Simulation summary

Within DD-PBE0 on HSE06 geometries, the point defect Ir_Si in silicon-I (charge 0, spin 1/2, about C3v symmetry, nucleus: Ir with 4 Si at 2.31 to 2.34 Å, part of the defect and with the most spin) is found to have a net spin within the atom's Voronoi cell of 0.222 electrons.